1. a-SiO₂ terminated by OH at an areal density of 4.1 nm⁻², band of the umbrella of CH3 bonded to C (one mode per cell) at the reacting site after the step O-H* + O-Si(nPr)Cl2* → (O)2Si(nPr)Cl* + HCl (earlier: Si(nPr)Cl3 binds at O-H and loses Cl as HCl), cell area 1.5 nm²: rev-vdW-DF2 (remark: not checked against measurements; one small patch, and a learned potential made the glass; the product may have lower forms) absolute IR intensity A per cell (E-field perpendicular to the surface) 1.2 km/mol
2. hydroxylated m-ZrO₂(-111) slab with 4.5 bridge-bonded OH per nm² of surface, N atom (in C16H41HfN4; bonded to 2 C and Hf; N-C 1.45 to 1.46 Å, N-Hf 2.06 Å; one of 2 alike) of reacted Hf(NEt2)4 (turned into C16H41HfN4 (with H from the slab, on O)), surface concentration Γ = 0.56 nm⁻²: r2SCAN on r2SCAN+rVV10 geometries (remark: other products may be lower) Q_Bader of N (ground state) -1.29 e, Bader charge on N in the core-hole state, including the charge of the hole -1.20 e, adsorbate Bader electron gain in the core-hole state (overstates charge transfer) 0.09
3. bare (111)-oriented silver surface, ordered monolayer of the carboxylic acid C13H23F3O2 (R-COOH → RCOO* + ½ H2, R = 12,12,12-trifluorododecyl), molecular coverage 4.63 nm⁻², 1 per periodic cell: optB88-vdW on rev-vdW-DF2 geometries (remark: not checked against measurements) average reaction energy per adsorbate (uncoated surface and gas as reference, negative = favourable) -1.76 eV
4. C (space group Fd-3m), Mg on C's site next to N on C's site, charge -1: r2SCAN (remark: such values missed their lab check; one k-point can split like atoms by about 0.3 eV) mean initial-state C 1s binding energy shift of 3 atoms at 1.9 Å from the defect centre, relative to the pristine crystal 0.58 eV, mean initial-state C 1s binding energy shift of 3 atoms at 2.3 Å from the defect centre, relative to the pristine crystal -4.05 eV, mean initial-state C 1s binding energy shift of 5 atoms at 2.6 Å from the defect centre, relative to the pristine crystal -0.41 eV, mean initial-state C 1s binding energy shift of 2 atoms at 2.7 Å from the defect centre, relative to the pristine crystal -0.95 eV, mean initial-state C 1s binding energy shift of 3 atoms at 3.1 Å from the defect centre, relative to the pristine crystal -0.41 eV, mean initial-state C 1s binding energy shift of 3 atoms at 3.4 Å from the defect centre, relative to the pristine crystal -1.08 eV
5. Si(100)-(2×1) surface made up of H–Si–Si–OH dimers with all OH groups on one side of the row, band of the C-C stretch of CH3 bonded to C (mixed with the rock of CH3 bonded to C; the higher in wavenumber of 2 such; 2 modes per cell) at the reacting site after the step O-H* + Hf(NEtMe)4 → O-Hf(NEtMe)3* + HNEtMe, cell area 1.2 nm²: PBEsol (remark: the product may have lower forms) mean length of the bonds involved in the stretch 1.522 Å
6. bare rutile SnO2(110), ordered monolayer of the phosphonic acid C12H24F3O3P (R-PO(OH)2 → RPO3H* + H*, R = 12,12,12-trifluorododecyl, H* on a surface anion): optB88-vdW on rev-vdW-DF2 geometries (remark: not checked against measurements; sensitive to the slab's thickness; a small difference, which magnifies errors; at one density or more, a proton has passed between the heads, so the equation gives their average form; at one density or more, protons moved, so the layer isn't quite the equation's product) reaction energy ΔE_r per molecule inserted into the monolayer (from 2.33 to 3.11 molecules/nm², negative if downhill) -3.7 eV
7. wurtzite AlN (space group P6₃mc, No. 186), O_N-Ga_Al associate, charge -1, C1 but nearly Cs symmetry, atom: the defect's O, with 3 Al as neighbours: RPBE at r2SCAN's lattice Einstein frequency along the stiffest axis (all other atoms fixed) 652 cm-1
8. amorphous In-Ga oxide (In:Ga = 1:5), In atom (bonded to 5 O; 3.31 Å from the defect) at an O vacancy (charge +2; the missing O was bonded to 3 Ga; nearest metals Ga at 1.6 Å, Ga at 2.4 Å, Ga at 3.1 Å, In at 3.3 Å and Ga at 3.6 Å): LAK on r2SCAN geometries (remark: such values missed their lab check, which had only other elements; a learned potential made the glass; includes a lasting rearrangement of the glass) C_Q(¹¹⁵In) -180 MHz
9. amorphous In-Ga-Zn oxide (In:Ga:Zn = 1:3:6), O atom (of those within 4 Å) whose 1s level changes most at an O vacancy (charge 0): r2SCAN with a full core hole (remark: such values missed their lab check; a learned potential made the glass; some sites may ionize in a larger cell; some sites include a lasting rearrangement of the glass) O K-edge onset shift relative to the same atom without the defect, averaged over the 9 sites bonded to 1 Ga and 3 Zn -0.33 eV, O K-edge XAS onset shift versus the same atom in the defect-free cell, averaged over 5 sites with 1 In, 1 Ga and 2 Zn neighbours -0.22 eV, O K-edge onset shift relative to the same atom without the defect, averaged over the 3 sites bonded to 1 In and 3 Zn -0.34 eV, change in centroid energy of an atom's O K-edge absorption on introducing the defect, average of 33 sites -0.05 eV, ΔE_centroid (O K-edge XAS, same atom with defect minus without, min over 33 sites) -0.38 eV, shift in the center of gravity of the O K-edge absorption spectrum relative to the same atom in the defect-free structure, highest value among 33 sites 0.25 eV
10. Hf(HCl)Cp2(NH)Cl adsorbed on Hf/N-terminated HfN(100): RPBE//rev-vdW-DF2 (remark: the same calculation in rev-vdW-DF2 missed its lab check; an adsorbate's ring lies on the surface, and has nearly left its metal) energy of formation from Hf(s), CH₄(g), HCl(g), NH₃(g) and H₂(g) 9.30 eV
11. clean NiAl(110), ordered monolayer of the alkyne C20H38 (R-C≡CH → RCC* + ½ H2, R = octadecyl), molecular coverage 3.46 nm⁻², 2 per periodic cell: r2SCAN+rVV10 on rev-vdW-DF2 geometries (remark: this kind of calculation missed its lab check; such changes were mostly too negative) work function shift relative to the uncoated surface -1.64 eV
12. rupture of the Si–N bond of Si(NHSiH₃)F₂-NHSiH₃ (a molecular model of silicon nitride) by the HF₂⁻ anion together with the NH₄⁺ cation in water, 3 more waters included explicitly, 1 mol dm⁻³ etchant with its components already associated, proceeds associatively, not by the lowest path found: ωB97M-V/SMD//B3LYP-D4 (remark: this method missed its lab check; ωB97M-V's Si-N barriers are far below those from measured etch rates) maximum Gibbs energy rise from the reactants or any minimum to a later transition state at 25 °C 34.9 kJ/mol
13. amorphous Ga₂O₃ (a-Ga₂O₃), O atom (bonded to 3 Ga at 1.86 to 1.93 Å) (the 3rd highest in coupling of 3 such), quenched, defect-free, sample ID 5: HSE06 on r2SCAN geometries (remark: such values missed their lab check; a learned potential made the glass) electric quadrupole coupling constant C_Q of the O-17 nucleus 4.84 MHz
14. rearranged form of amorphous HfO2 with F, then modified (added HF: 5.0 per nm²), recoil ejection of H from the surface, kick along the outward normal to the H atom, which has 1 H-F bond to the surface and lies 2.36 Å below the highest atom, 1.19 nm² cell at 0 K: r2SCAN (remark: not checked against measurements; a learned potential made the glass) ΔE for removal of neutral H to infinity (all atoms frozen) 6.18 eV
15. Ir (space group Fm-3m, No. 225), ruthenium atoms randomly occupying iridium lattice sites, 12.0 defects per 100 lattice sites: r2SCAN on PBEsol geometries Fermi-level DOS per atom 0.85 states/(eV atom)
16. W (space group Im-3m, No. 229), W-site Ga at an edge dislocation with b ∥ ⟨100⟩, b = ⟨100⟩, line direction ⟨011⟩, slip plane (011), defect spacing of 8.9 Å along the line: PBEsol shortest interatomic distance to Ga in the bulk crystal 2.76 Å, Löwdin partial charge of Ga in bulk material -0.80 e